Simulation summary

When the AbA–BcB stacking of bilayer WSSe with its Se-W-S sheets in Se-to-Se contact (at -2% biaxial strain, sites lettered from the bottom, anions in capitals) is calculated with optB86b-vdW (remark: not checked against measurements; sensitive to the choice of valence shells), the vertical distance between the nearest atomic planes of adjacent layers is 3.279 angstrom.
When an individual Bi adatom on the Ru(0001) slab with all fcc sites occupied by H atoms is calculated with rev-vdW-DF2 (remark: the same calculation in r2SCAN+rVV10 missed its lab check on metal adatoms), the adatom adsorption energy, E_ads = E(slab+atom) − E(slab) − E(atom) is -3.117 eV.